| Compound | Symmetry | Case | Functional | Remark | Result |
|---|---|---|---|---|---|
| zinc-blende Ge$_{0.5}$Si$_{0.5}$ | F-43m, No. 216 | Sr$_{Si}$ | DD-RSH-CAM | a charge may not be stable | minimum stable charge state -2 e |
| a-Ta$_{2}$O$_{5}$ functionalized with OH at 4.7 groups/nm² | - | surface Ta atom (bonded to 5 O; 3.6 Å below the surface's top heavy atom; one of 4 alike) | PBEsol ΔSCF on r2SCAN+rVV10 geometries | its lab check passed, but had no case like this; one small patch, and a learned potential made the glass; the surface is metastable, as it has a lower form; less sure for a transition metal in a compound | binding energy offset of the tantalum 4f7/2 photoemission peak from the substrate's own peak -0.11 eV |